{"compound": "Nb3AsP2", "space_group": "Cm", "method": "DFT (PBEsol)", "electronic DOS in a window of about ±0.4 eV centered on the Fermi energy [states/eV per atom]": 0.267}
{"compound": "NiTe", "system": "(10-10) film, about 10 Å thick, with Se for the outermost Te", "method": "DFT (PBE)", "vacuum work function [eV]": 4.95}
{"compound": "MoSe₄Te₄W₃", "space_group": "Pm, No. 6", "system": "Cl substitutional on Te (Cl(Te)) (site 3 of 4), 1 out of 8", "method": "rVV10", "substitution energy E_sub [eV]": -0.91}
{"compound": "C-type lanthanum sesquioxide", "system": "Ba substitutional on La (Ba(La)) (site 2 of 2), 1 out of 16", "method": "r2SCAN meta-GGA", "lattice parameter a [Å]": 11.42, "mean distance between the dopant and its 6 nearest neighbours [Å]": 2.662, "relative change in volume per atom [%]": 1.157}
{"compound": "MoTa₆", "space_group": "C2/m, No. 12", "system": "(001) slab, 21.7 Å slab", "method": "DFT (PBEsol)", "specific surface energy [J m⁻²]": 3.06}
{"compound": "GaHgO₄Sc", "space_group": "R3m, No. 160", "system": "(112̄0) slab, 5.0 Å slab", "method": "DFT-LDA", "remark": "doubtful: it includes the strain energy of another functional's geometry", "specific surface energy [J m⁻²]": 0.95}
{"compound": "BrPPt₂", "space_group": "R3m, No. 160", "system": "two-dimensional crystal, 1 ML", "method": "DFT (PBE)", "remark": "doubtful", "ionization potential [eV]": 5.32}
{"compound": "indium(II) sulfide", "space_group": "P6₃/mmc, No. 194", "system": "two-dimensional crystal, 2 layers thick", "method": "PBE+D3(BJ)", "EA [eV]": 4.74}